Calculated properties

HSE06 predicts that a substitutional osmium impurity at the hafnium site in monoclinic hafnia (net spin moment: 3 μB for charge +1, 2 μB for charge 0) (remark: the host also self-traps holes; such barriers missed their lab check, and real ones can be far lower) has a classical hole capture barrier at charge 0 from the configuration coordinate diagram of 1.15 eV and a Marcus barrier height for hole trapping at the defect with charge 0 of 1.00 eV.